Calculated properties

Cl atom loss from gaseous PtCl4 to form PtCl3
functional: PBE0-D3(BJ)//ωB97X-D3(BJ)
remark: not checked against measurements
bond dissociation energy at 0 K: 1.94 eV

CH3-functionalized a-SiO2 with 4.1 Si-CH3 sites per nm², C atom (in C4F5; bonded to 2 F and 2 C) of reacted hexafluorobutadiene (split into C5H3F5 (with CH3 from the slab, with no bond to the surface) and F (on Si)), surface coverage 0.69 nm⁻²
functional: r2SCAN ΔSCF on r2SCAN+rVV10 geometries
remark: its lab check passed, but had no case like this; one small patch, and a learned potential made the glass; other products may be lower
core-level C 1s binding energy (from the vacuum level of the adsorbate-free surface, calibrated to one measured line): 295.53 eV

(010) 180° domain wall in orthorhombic Pca21 ZrO2, with the tetragonal pattern reversed and the polar layers shifted by half a cell, strained across the polar axis by +3% along a and 0% along b
functional: LDA on r2SCAN+rVV10 geometries
remark: not checked against measurements
wall energy: 298.5 mJ/m²
barrier for the whole wall to move one step (with oxygen staying in its cation tetrahedron): 383.4 mJ/m²

formation of Pt* and I* from PtI* on the Si-terminated PtSi(011) slab (bulk lattice parameters b < a < c)
functional: harmonic transition-state theory on optB88-vdW//rev-vdW-DF2
remark: the same calculation in rev-vdW-DF2 missed its lab check on barriers
log10 of the forward rate constant in s⁻¹ (200 °C): 9.7
log10 of the forward rate constant in s⁻¹ (300 °C): 10.1
log10 of the forward rate constant in s⁻¹ (400 °C): 10.5
log10 of the backward rate constant in s⁻¹ (300 °C, per site at unit coverages): 11.6

dissociative electron capture by gaseous SnF4(AsH3) to form the SnF4⁻ anion and neutral AsH3
functional: ωB97M-V//ωB97X-D3(BJ)
remark: not checked against measurements
thermochemical threshold energy at 0 K: -2.06 eV

gas-phase dissociative electron attachment e⁻ + HCOOMe → O2CH + CH3⁻, parent molecule: methyl formate
functional: ωB97M-V//ωB97X-D3(BJ)
remark: not checked against measurements
thermochemical threshold energy at 0 K: 3.81 eV

amorphous In-Ga-Zn oxide (In:Ga:Zn = 4:1:1), In atom (bonded to 6 O; 3.13 Å from the defect) at an O vacancy holding two H (charge 0; as two H on metals; the missing O was bonded to 3 In and 1 Ga; nearest metals In at 2.2 Å, In at 2.2 Å, In at 2.2 Å, Ga at 2.3 Å and In at 3.1 Å)
functional: DFT-r2SCAN
remark: such values missed their lab check, which had only other elements; a learned potential made the glass
quadrupole coupling C_Q of ¹¹⁵In: 125 MHz
field-gradient asymmetry η: 0.36

reaction Ru(Cp)* → Ru(cyclo[CCHCHCHCH])* + H* on Ru(0001) precovered with 3.9 N per nm², supercell area of 1.02 nm²
functional: RPBE//rev-vdW-DF2
remark: this method puts whole depositions too far uphill; the layer rearranges into a higher form than its reference, and a lower one may exist; the search may have missed a lower arrangement of the layer
reaction energy (each species adsorbed separately): 1.03 eV

gaseous SiClBrI2, name: bromochlorodiiodosilane
functional: PBE0-D3(BJ)//ωB97X-D3(BJ)
remark: not checked against measurements
adiabatic ionization energy (the cation is rearranged): 9.23 eV
vertical electron affinity: 0.55 eV
adiabatic electron affinity: 1.67 eV
anion vertical detachment energy: 2.79 eV

one Hf atom on free-standing monolayer h-BN with a single B vacancy whose 3 rim atoms are replaced by O
functional: HSE06+rVV10 on r2SCAN+rVV10 geometries
remark: the same calculation in r2SCAN+rVV10 missed its lab check
binding energy (at its deepest site, against the free atom, positive if bound): 1.82 eV
energy relative to the free atom (at the transition state for passing through): 0.36 eV
energy relative to an adatom on the pristine sheet (at its deepest site): -1.04 eV
energy relative to an adatom on the pristine sheet (at the transition state for passing through): 1.14 eV

elementary step SiClCH2CHCH2* + * → CH2CHCH2* + SiCl* on Si-terminated CoSi2(111)
functional: harmonic transition-state theory on rev-vdW-DF2
remark: this method missed its lab check on barriers
log10 of the forward rate constant in s⁻¹ (200 °C): 1.9
log10 of the forward rate constant in s⁻¹ (300 °C): 4.1
log10 of the forward rate constant in s⁻¹ (400 °C): 5.6
log10 of the backward rate constant in s⁻¹ (300 °C, per site at unit coverages): 4.5

amorphous In-Ga-Zn oxide (In:Ga:Zn = 10:1:1), In atom (bonded to 5 O; 2.81 Å from the defect) at interstitial H (charge -1; as a hydroxyl; nearest metals In at 2.5 Å, In at 2.6 Å, In at 2.8 Å, In at 2.8 Å and Zn at 3.4 Å)
functional: HSE06 on r2SCAN geometries
remark: such values missed their lab check, which had only other elements; a learned potential made the glass; it may ionize in a larger cell; metals trap two of the electrons, and in HSE06 such forms are almost never as stable as charge +1
quadrupole coupling C_Q of ¹¹⁵In: -363 MHz

O at the coincidence interface of Cu(111) with Ti(0001), one solute atom per 0.66 nm², matched at 4:3 surface cells, rotated by 30°, Ti strained by -0.6% and -0.6%
functional: RPBE
remark: the same calculation in r2SCAN missed its lab check; an idealized interface, with no sites tried inside the Ti; the conductor would break within itself first
Rice-Wang change in the work of separation per solute atom (negative if embrittling) (solute on the Cu fracture surface): 2.71 eV

gaseous CO2⁺, doublet, cation of: carbon dioxide
functional: ωB97X-D3(BJ)
Hirshfeld charge on the C atom: 0.58 e
Hirshfeld charge on each O atom: 0.21 e
Hirshfeld spin population on the C atom: -0.07
Hirshfeld spin population on each O atom: 0.53

Ir(111) with adsorbed CH3CHCH2
functional: rev-vdW-DF2
remark: this method missed its lab check
adsorption energy (negative if bound): -1.36 eV
formation energy (against CH4(g) and H2(g)): 1.47 eV

AlHf (Cmcm, orthorhombic), Hf_{i}
functional: r2SCAN + transition-state theory with r2SCAN vibrations
remark: this method missed its lab check on diffusion in compounds; its lowest form is Hf on Al's site plus Al interstitial
log10 of the defect's own diffusion coefficient in cm²/s at 300 °C (along a): -15.9

transformation of CH3C(O)OOH plus GeF2(GeH3)2 into CH3COOH plus GeF2(GeH3)(OGeH3) under aqueous conditions, solutes in molecular (undissociated) form, 1 M in pure water, implicit solvation only
functional: DLPNO-CCSD(T)/CBS//B3LYP-D4 plus ωB97M-V/SMD solvation
remark: checked against only a few measurements
Gibbs energy of reaction at 25 °C: -383.7 kJ/mol

monoclinic HfO2 (P21/c), In on Hf's site next to a vacancy of O, charge +2, spin 1/2, on the O site with 3 Hf at a mean 2.08 Å, about C1 symmetry, nucleus: O with 2 Hf at 2.19 to 2.27 Å, 1 In at 2.20 Å and 1 O at 2.50 Å, with the most spin
functional: DD-PBE0 on HSE06 geometries
isotropic ¹⁷O hyperfine coupling a: -46.8 MHz
axial ¹⁷O hyperfine coupling b (A∥ = a + 2b): -115 MHz
quadrupole coupling eQVzz/h of ¹⁷O: -12.6 MHz
net spin on the atom (in its Voronoi cell): 0.759 electrons

one tantalum atom on an unsupported 1H-TaS2 monolayer with a pair of sulfur vacancies stacked directly above one another in the two faces
functional: r2SCAN+rVV10 on rev-vdW-DF2 geometries
remark: this method missed its lab check; noisy, as this method makes the sheet falsely magnetic
binding energy (at its deepest site, against the free atom, positive if bound): 7.46 eV
energy relative to the free atom (at the transition state for passing through): -5.26 eV
energy relative to an adatom on the pristine sheet (at its deepest site): -0.51 eV
energy relative to an adatom on the pristine sheet (at the transition state for passing through): 1.69 eV

tetragonal P42/nmc Hf0.5Zr0.5O2 with Sc and Ta substituting 6.25% and 6.25% of the cations, respectively, no applied stress, one SQS realization with cell contents Hf14Zr14Sc2Ta2O64
functional: HSE06 on r2SCAN+rVV10 geometries
remark: not checked against measurements
highest filled level relative to the polar Pca21 phase's (aligned at the anions): -0.16 eV
lowest empty level relative to the polar Pca21 phase's (aligned at the anions): 0.05 eV

amorphous In2O3, O atom (bonded to 3 In at 2.06 to 2.12 Å), defect-free, quenched sample 3
functional: r2SCAN with semicore states
remark: such values missed their lab check; a learned potential made the glass
quadrupole coupling C_Q of ¹⁷O: 3.61 MHz

[AlBr(N(CH3)2)2] adsorbed on Al3Ti(110) terminated by a layer of Al atoms
functional: r2SCAN+rVV10//rev-vdW-DF2
remark: the same calculation in rev-vdW-DF2 missed its lab check on binding energies
harmonic free energy of adsorption at 10 Pa (200 °C): -1.45 eV
harmonic free energy of adsorption at 10 Pa (300 °C): -1.12 eV
harmonic free energy of adsorption at 10 Pa (400 °C): -0.81 eV

4H-SiC, As_{Si}-F_{C} complex, minimum-energy configuration at every charge state
functional: DFT-HSE06
remark: not checked against measurements
relaxation volume (charge +1, Fermi level at the valence band top): 8.7 Å³
relaxation volume (charge +1, Fermi level at the conduction band bottom): 9.1 Å³
slope of the formation energy with tensile biaxial strain in the (001) plane (charge +1, Fermi level at the valence band top): -284 meV/%
slope of the formation energy with tensile strain under uniaxial stress along [100] (charge +1, Fermi level at the valence band top, minimum over orientations): -136 meV/%
slope of the formation energy with tensile strain under uniaxial stress along [100] (charge +1, Fermi level at the valence band top, maximum over orientations): -93 meV/%

La–Al co-doped polar o-phase Hf0.5Zr0.5O2 (Pca2_1) with La on 3.12% and Al on 3.12% of cation sites, compensated by vacancies on 1.56% of O sites, zero external stress, one Hf15Zr15LaAlO63 SQS supercell, one domain, index 1 for the long axis and 3 for the polar axis, pointing along P relative to fluorite
functional: DFT-PBEsol
remark: not checked against measurements
piezoelectric constant e33: -1.56 C/m²
piezoelectric constant e31: -1.34 C/m²
piezoelectric constant e32: -1.64 C/m²
piezoelectric constant e15: -0.19 C/m²
piezoelectric constant e24: 0.58 C/m²

amorphous InGaZnO4 with a low mass density of 5.24 g cm⁻³, Ga atom (bonded to 4 O at 1.82 to 1.88 Å) (the lower in coupling of 2 such), pristine, quenched model 7
functional: r2SCAN with semicore states
remark: such values missed their lab check; a learned potential made the glass
quadrupole coupling C_Q of ⁷¹Ga: -13.5 MHz

reaction Ni(PF3)4(g) + Si2Cl6(g) + 3 H2(g) → NiSi2(s) + 4 PF3(g) + 6 HCl(g)
functional: CCSD(T) with measured sublimation enthalpies and rev-vdW-DF2's formation energy of the solid
reaction enthalpy at 298 K: 4.85 eV

GaN(0001), with OH on three in four of the top Ga atoms and H2O on the rest, aniline adsorbed, 1.05 nm² cell
functional: HSE06-D3(BJ)//r2SCAN+rVV10
remark: not checked against measurements; the polar slab has an unscreened field; the slab has a lower form
molecular adsorption energy (negative if bound): -0.77 eV

In-site Cu complexed with added H near the boundary between amorphous Al2O3 and the (001) face of bixbyite In2O3, in bixbyite In2O3, 3.7 Å from interface 1
functional: DFT-HSE06
remark: one site in one model
net spin moment (charge state +1): 0.00 μB

Fe (Im-3m, cubic), tensile loading in the [111] direction, uniaxial stress state
functional: DFT-PBEsol
remark: functionals differ widely for this metal; past the first instability in PBEsol
true tensile stress (at 25% tensile strain): 32.1 GPa
true tensile stress (at 27.5% tensile strain): 32.6 GPa
true tensile stress (at 30% tensile strain): 32.8 GPa
true tensile stress (at 32.5% tensile strain): 32.6 GPa
true tensile stress (at 35% tensile strain): 32.1 GPa

polar orthorhombic (Pca21) Hf0.5Zr0.5O2 with Ga on 12.5% of the cation sites and compensating vacancies on 3.12% of the O sites, (001) film, biaxial strain ε = +2%, one quasi-random cation arrangement in a Hf14Zr14Ga4O62 cell
functional: r2SCAN+rVV10
remark: the polar phase is strongly distorted
mean Bader charge of Ga: 1.99 e
mean Bader charge of Hf: 2.72 e
mean Bader charge of Zr: 2.69 e
mean Bader charge of O: -1.35 e

Mo(110) slab with a p(2×1) array of O adatoms in threefold-coordinated hollows (½ monolayer), F atom (bonded to Hf, and to Mo of the surface; one of 2 alike) of intact adsorbed HfF4, surface coverage 0.89 nm⁻²
functional: r2SCAN ΔSCF on r2SCAN+rVV10 geometries
remark: not checked against measurements
core-level F 1s binding-energy shift (relative to F bonded to Hf in gaseous HfF4, after adding the adsorbate-free surface's work function): -2.91 eV
initial-state part of the F 1s shift (relative to F bonded to Hf in gaseous HfF4, after adding the adsorbate-free surface's work function): -0.14 eV
final-state (screening) part of the F 1s shift (relative to F bonded to Hf in gaseous HfF4, after adding the adsorbate-free surface's work function): -2.77 eV

La2O3 (P-3m1, trigonal), A-type structure, in shear on (10-11) along [-12-10], other stresses relaxed
functional: DFT-r2SCAN
remark: the indices depend on the axes' setting, which may be turned 180° about c from the usual one
strain normal to the plane (at 1.4% shear strain): 0.0 %
strain normal to the plane (at 3.5% shear strain): 0.0 %
strain normal to the plane (at 7% shear strain): 0.1 %
strain normal to the plane (at 10.5% shear strain): 0.2 %
strain normal to the plane (at 14% shear strain): 0.3 %
strain normal to the plane (at 17.5% shear strain): 0.5 %